crystal & space group & system & theory & formation energy [eV per atom] \\
\hline
BiIr2O7 & Imm2, #44 & - & r²SCAN+rVV10 & -0.83 \\
Cr$_{8}$B & #47 & - & DFT (r2SCAN) & -0.06 \\
TiWMn$_{2}$ & #225 & - & DFT (r2SCAN) & -0.08 \\
Ba4CuInBi4 & P-1 & - & DFT (r2SCAN) & -0.88 \\
CuV$_{3}$O$_{8}$ & #2 & - & DFT (r2SCAN) & -2.23 \\
PtTiF$_{7}$ & #15 & - & r²SCAN+rVV10 & -2.60 \\
Ba$_{2}$HgAs$_{2}$ & #36 & - & r²SCAN+rVV10 & -1.09 \\
HfSbSiSe6 & Cm & - & r²SCAN+rVV10 & -0.70 \\
LaBiRuO$_{5}$ & #2 & non-spin-polarized & r²SCAN+rVV10 & -2.06 \\
SrMoO$_{2}$ & #123 & - & r²SCAN+U & -2.26 \\
VGa & #123 & - & DFT (r2SCAN) & -0.30 \\
WNiRu & #11 & - & DFT (r2SCAN) & -0.02 \\
YRhWO$_{6}$ & #14 & - & DFT (r2SCAN) & -2.38 \\
GeSb$_{4}$Se$_{4}$ & #164 & - & r²SCAN+rVV10 & -0.18 \\
Y$_{2}$TaO$_{5}$ & #62 & - & DFT (r2SCAN) & -3.45 \\
HfO(CO$_{3}$) & #14 & non-spin-polarized & r²SCAN+rVV10 & -2.57 \\